Simulation summary

## amorphous InGaZnO4, Zn atom (neighbours O at 1.92, 1.98 and 2.14 Å; H at 1.64 Å; nearest metal Zn at 2.72 Å; 1.64 Å from the defect) at an O vacancy with one H 4.2 Å away (charge -1; as H on metal; the missing O was bonded to 2 In, 1 Ga and 1 Zn; the metals nearest to the vacant site are In at 1.6 Å, In at 2.0 Å, Zn at 2.2 Å, Ga at 3.3 Å and Ga at 3.4 Å)
r²SCAN ΔSCF results
remark: not checked against measurements; a learned potential made the glass; metals trap two of the electrons, and in HSE06 such forms are almost never as stable as charge +1; without the cell's charged background, about 0.2 eV higher per unit of positive charge
core-level Zn 2p binding-energy shift (relative to its element's mean in the defect-free film): 0.11 eV